β-Ga₂O₃ (space group C2/m) doped with 1.6×10²¹ cm⁻³ P (4.17% substitution on the Ga sublattice) (periodic array of neutral dopants, site beside 4 O, at the undoped r2SCAN lattice, lowest competing form, site symmetry m) was studied in r2SCAN (remark: not checked against measurements), where its energy relative to the preferred form with site symmetry m equals 0.14 eV, its avg. NN bond length at the P atom equals 1.560 Å, its minimum nearest-neighbour distance of P equals 1.550 Å, its maximum nearest-neighbor (NN) distance d_max of P equals 1.568 Å and its P displacement from the substitutional site equals 0.04 Å.